Computed values

With HSE06, we obtain for substitutional In on an Hf site near the amorphous HfO$_2$/amorphous InGa$_3$Zn$_2$O$_8$ interface (d = 5.7 Å from interface 1 into a-HfO$_2$, local coordination 7 × O) (remark: one site in one model; involves a charge at which the stack's own anions bond to each other; this method missed its lab check) an effective correlation energy U_eff at charge state 0 of -0.91 eV.
Calculations on an In vacancy near the Al$_2$O$_3$/InP(001) interface with In termination (d = 1.2 Å from interface 1 on the InP side, upper InP (001) face with cation termination contacting Al$_2$O$_3$, 2×O + 2×P coordination) with TASK (remark: one site in one model; the defect moves or rebonds away from this site; the same calculation in HSE06 missed its lab check) yield an effective correlation energy U_eff at charge state -1 of 1.02 eV.
Calculations on H_i near the o-Hf$_{0.5}$Zr$_{0.5}$O$_2$(100)/a-Al$_2$O$_3$ interface (distance to interface 1 = 3.6 Å, in a-Al$_2$O$_3$, CN(O) = 1 at q = +1, CN(Al) = 2 at q = -1) with r²SCAN (remark: one site in one model; includes a wider rearrangement of the stack; the same calculation in HSE06 missed its lab check) yield an effective correlation energy U_eff at charge state 0 of -2.91 eV.
With TASK, we obtain for V_O defect in the interface region of a-La$_2$O$_3$ on a-SiO$_2$ (d = 2.4 Å from interface 1 into a-La$_2$O$_3$, local coordination 3 × La) (remark: one site in one model; the same calculation in HSE06 missed its lab check) an effective correlation energy U_eff at charge state 0 of 0.15 eV.
Calculations on interstitial H near the interface of amorphous Al2O3 on β-Ga2O3(-201) (0.2 Å into the β-Ga2O3 from interface 1, bonded to 1 O at charge +1, bonded to 3 Al at charge -1) with HSE06 (remark: one site in one model; its depth differs with its charge; this method missed its lab check) yield an effective correlation energy U_eff at charge state 0 of -3.37 eV.
Calculations on an O vacancy near the interface of amorphous HfO2 on monolayer WSe2 (4.6 Å into the amorphous HfO2 from interface 1, at a site bonded to 4 Hf) with HSE06+D3(BJ) (remark: one site in one model; a lower structure may be missing; this method missed its lab check) yield an effective correlation energy U_eff at charge state +1 of -0.36 eV.
With TASK, we obtain for N on O's site near the interface of amorphous HfO2 on amorphous SiO2 (1.3 Å into the amorphous HfO2 from interface 1, at a site bonded to 3 Hf) (remark: one site in one model; includes a wider rearrangement of the stack; not converged with the cell's size; the same calculation in HSE06 missed its lab check) an effective correlation energy U_eff at charge state +1 of -0.91 eV and an effective correlation energy U_eff at charge state 0 of 0.27 eV.
With DD-PBE0, we obtain for interstitial O in non-crystalline In-Ga oxide of metal ratio In:Ga = 2:1 (site where the defect resides as a peroxide in charge state 0, first O coordinated by In (2.18, 2.23, 2.26 Å), second O by In (2.17, 2.43, 2.56 Å)) (remark: a learned potential made the glass; not checked against measurements, and a related check on crystals missed; a single hole may be bound too weakly; one site in one model; a lower form of another sort isn't counted) an effective correlation energy U of -1.38 eV.
With HSE06, we obtain for C_i near the interface of nitrided SiO$_2$ with polar-face 4H-SiC (5.9 Å into the 4H-SiC from interface 1, the Si face, (0001), of 4H-SiC against nitrided SiO2, bonded to 1 C + 2 Si at charge +2, bonded to 1 C + 3 Si at charge -2) (remark: one site in one model; its rebonding leaves an atom further out short of a bond; this method missed its lab check) an effective correlation energy U_eff at charge state 0 of 0.79 eV and an effective correlation energy U_eff at charge state -1 of 0.15 eV.
With HISS, we obtain for H_i near the HfO$_2$/GaN(0001) interface (1.0 Å into amorphous HfO$_2$ from interface 1, Ga face (0001) of GaN against HfO$_2$, bonded to 1 O at charge +1 and to 2 Hf at charge -1) (remark: one site in one model; the H stays a proton, with its electrons on the stack's own atoms; not converged with the cell's size; the same calculation in HSE06 missed its lab check) an effective correlation energy U_eff at charge state 0 of -2.75 eV.
Calculations on an O vacancy near the interface of amorphous Al2O3 on bixbyite In2O3(001) (5.1 Å into the amorphous Al2O3 from interface 2, at a site bonded to 3 Al) with HISS (remark: one site in one model; a nearby site is lower; a lower state of another sort isn't counted; the defect moves or rebonds away from this site; a lower structure may be missing; the same calculation in HSE06 missed its lab check) yield an effective correlation energy U_eff at charge state +1 of -0.76 eV.
Calculations on H_i near the Al$_2$SiO$_5$/GaN(0001) interface (in GaN, 1.8 Å from the Ga-face GaN(0001)/Al$_2$SiO$_5$ interface (no. 1), bonded to 1 N for q = +1 and 1 Ga for q = -1) with HISS (remark: one site in one model; the H stays a proton, with its electrons on the stack's own atoms; its depth differs with its charge; the same calculation in HSE06 missed its lab check) yield an effective correlation energy U_eff at charge state 0 of -1.38 eV.
Calculations on Sb on Si's site near the interface of SiO2 on Si0.75Ge0.25(001) strained to Si (d = 1.7 Å from interface 1 into a-SiO$_2$, local coordination 4 × O) with TASK (remark: one site in one model; includes a wider rearrangement of the stack; the same calculation in HSE06 missed its lab check) yield an effective correlation energy U_eff at charge state 0 of 0.66 eV.
With HISS, we obtain for Te on Si's site near the interface of pseudomorphic Si0.75Ge0.25 on Si(001) (depth 2.1 Å in Si$_{0.75}$Ge$_{0.25}$ from interface 1, 4 Si nearest neighbours) (remark: one site in one model; includes a wider rearrangement of the stack; the same calculation in HSE06 missed its lab check) an effective correlation energy U_eff at charge state +1 of 0.25 eV.
With HISS, we obtain for an O vacancy near the interface of HfO2 on GaAs(110) (3.2 Å into the amorphous HfO2 from interface 1, the upper (110) face of GaAs against HfO2, at a site bonded to 4 Hf) (remark: one site in one model; a lower structure may be missing; the same calculation in HSE06 missed its lab check) an effective correlation energy U_eff at charge state +1 of 0.13 eV.
With HISS, we obtain for a vacant Al site close to the coherent, pseudomorphic Al$_{0.5}$Ga$_{0.5}$N/GaN(0001) interface (d = 6.0 Å into Al$_{0.5}$Ga$_{0.5}$N from interface 2, (000$\bar{1}$) N-face of GaN abutting Al$_{0.5}$Ga$_{0.5}$N, NN: 4 N) (remark: one site in one model; the defect moves or rebonds away from this site; includes a wider rearrangement of the stack; not converged with the cell's size; the same calculation in HSE06 missed its lab check) an effective correlation energy U_eff at charge state +3 of 0.93 eV.
With HSE06, we obtain for an O vacancy near the interface of HfO$_2$ on SiO$_2$ on Si(001) (1.7 Å into amorphous SiO$_2$ from interface 3 (second SiO$_2$/HfO$_2$ interface), site bonded to 2 Si) (remark: one site in one model; not converged with the cell's size; this method missed its lab check) an effective correlation energy U_eff at charge state +1 of -1.96 eV.
With TASK, we obtain for O interstitial near the amorphous HfO$_2$/amorphous InGaZn$_4$O$_7$ interface (0.5 Å into the amorphous InGaZn4O7 from interface 1, bonded to 1 Ga + 1 In + 2 Zn at charge 0, bonded to 1 Ga + 1 In + 2 Zn at charge -2) (remark: one site in one model; includes a wider rearrangement of the stack; the defect moves or rebonds away from this site; the same calculation in HSE06 missed its lab check) an effective correlation energy U_eff at charge state -1 of -0.14 eV.
Calculations on interstitial hydrogen near the Al$_2$O$_3$/Ge(001) heterointerface (2.2 Å into the Ge from interface 2, the lower (001) face of Ge against Al2O3, bonded to 1 O at charge +1, bonded to 1 Ge at charge -1) with HISS (remark: one site in one model; its depth differs with its charge; the same calculation in HSE06 missed its lab check) yield an effective correlation energy U_eff at charge state 0 of -1.41 eV.
Calculations on V_O defect in the interface region of a-HfO$_2$ on a-Al$_2$O$_3$ (d = 4.1 Å from interface 1 into a-Al$_2$O$_3$, local coordination 3 × Al) with HISS (remark: one site in one model; a nearby site is lower; a lower state of another sort isn't counted; not converged with the cell's size; a lower structure may be missing; the same calculation in HSE06 missed its lab check) yield an effective correlation energy U_eff at charge state +1 of -0.60 eV.
Calculations on interstitial O near the interface of amorphous HfO2 on amorphous InGaZnO4 (0.0 Å into the amorphous HfO2 from interface 1, bonded to 2 O at charge +2, bonded to 1 Ga + 1 Hf + 1 Zn at charge -2) with r²SCAN (remark: one site in one model; includes a wider rearrangement of the stack; the defect moves or rebonds away from this site; its depth differs with its charge; the same calculation in HSE06 missed its lab check) yield an effective correlation energy U_eff at charge state +1 of 0.40 eV.
With HISS, we obtain for substitutional N on an O site near the amorphous Al$_2$O$_3$/amorphous InGaZn$_4$O$_7$ interface (d = 5.2 Å from interface 1 into a-Al$_2$O$_3$, local coordination 3 × Al) (remark: one site in one model; the same calculation in HSE06 missed its lab check) an effective correlation energy U_eff at charge state 0 of 0.00 eV.
With r²SCAN, we obtain for a threefold-coordinated Ge atom with one dangling bond and three Ge neighbours, near the interface between GeO$_2$ and Ge(110) (Ge side of interface 1, d = 0.9 Å) (remark: one site in one model; the same calculation in HSE06 failed its lab check on Si and SiC) an effective correlation energy U_eff at charge state 0 of 0.30 eV.
Calculations on interstitial H near the interface of SiO2 on GaN(1-100) (2.1 Å into the amorphous SiO2 from interface 1, bonded to 1 O at charge +1, bonded to 1 Ga at charge -1) with HISS (remark: one site in one model; the H stays a proton, with its electrons on the stack's own atoms; its depth differs with its charge; the same calculation in HSE06 missed its lab check) yield an effective correlation energy U_eff at charge state 0 of -0.18 eV.
With r²SCAN, we obtain for interstitial H near the interface of SiO2 on relaxed Si0.25Ge0.75(001) (distance to interface 2 = 2.8 Å, in a-SiO$_2$, CN(Ge) = 1 at q = +1, CN(H) = 1 at q = -1) (remark: one site in one model; the defect moves or rebonds away from this site; its depth differs with its charge; the same calculation in HSE06 missed its lab check) an effective correlation energy U_eff at charge state 0 of 0.19 eV.
Calculations on O interstitial near the amorphous HfO$_2$/amorphous In$_2$O$_3$ interface (located 0.0 Å from interface 1 within a-HfO$_2$, at q = +2 bonded to 1 Hf + 2 O, at q = -2 bonded to 2 Hf + 1 In) with HSE06 (remark: one site in one model; not converged with the cell's size; this method missed its lab check) yield an effective correlation energy U_eff at charge state +1 of 0.07 eV, an effective correlation energy U_eff at charge state 0 of 1.33 eV and an effective correlation energy U_eff at charge state -1 of -0.96 eV.
With HISS, we obtain for an As vacancy near the interface of pseudomorphic In0.5Al0.5As on In0.5Ga0.5As(001) (9.5 Å into the In0.5Ga0.5As from interface 2, at a site bonded to 2 Ga + 2 In) (remark: one site in one model; the same calculation in HSE06 missed its lab check) an effective correlation energy U_eff at charge state +2 of -0.57 eV and an effective correlation energy U_eff at charge state +1 of 1.39 eV.
With HSE06 (relaxed in HSE06), we obtain for self-trapped holes (a peroxide at charge +2) in amorphous InGaZnO4 (cooled at 270 K/ps) (average over sites at the VBM) (remark: a learned potential made the glass; not checked against measurements, and a related check on crystals missed) an effective correlation energy U of -0.32 eV.
Calculations on interstitial hydrogen near the SiO$_2$/Ge(001) heterointerface (on the a-SiO$_2$ side, 0.4 Å from interface 2, bonds to O: 1 at charge +1, 1 at charge -1) with HISS (remark: one site in one model; includes a wider rearrangement of the stack; its rebonding leaves an atom further out short of a bond; the H stays a proton, with its electrons on the stack's own atoms; its depth differs with its charge; the same calculation in HSE06 missed its lab check) yield an effective correlation energy U_eff at charge state 0 of -0.77 eV.
With HSE06, we obtain for Ga_As near the interface of pseudomorphic In$_{0.5}$Ga$_{0.5}$As on InP(001) (1.0 Å from interface 1 on the In$_{0.5}$Ga$_{0.5}$As side, at a site with 1 Ga and 3 In nearest neighbours) (remark: one site in one model; not converged with the cell's size; this method missed its lab check) an effective correlation energy U_eff at charge state +1 of 0.21 eV, an effective correlation energy U_eff at charge state 0 of 0.57 eV and an effective correlation energy U_eff at charge state -1 of 0.39 eV.
Calculations on V_O near the m-ZrO$_2$(001)/a-SiO$_2$ interface (d = 6.2 Å from interface 2 into a-SiO$_2$, local coordination 2 × Si) with HISS (remark: one site in one model; includes a wider rearrangement of the stack; not converged with the cell's size; the same calculation in HSE06 missed its lab check) yield an effective correlation energy U_eff at charge state +1 of -1.00 eV.
With HSE06, we obtain for a vacant Al site close to the coherent, pseudomorphic Al$_{0.25}$Ga$_{0.75}$N/GaN(0001) interface (d = 1.0 Å into Al$_{0.25}$Ga$_{0.75}$N from interface 2, (000$\bar{1}$) N-face of GaN abutting Al$_{0.25}$Ga$_{0.75}$N, NN: 4 N) (remark: one site in one model; a broken-symmetry spin state; this method missed its lab check) an effective correlation energy U_eff at charge state 0 of 0.69 eV.